Computed values

Compound	Case	Theory	Remark	Substitution energy [eV]
4H(a)-Se2Ta	P_Se center (site 1 of 4), 1 of 24 replaced	PET-OMAD-S (machine-learned potential)	doubtful: it includes the strain energy of another functional's geometry	1.34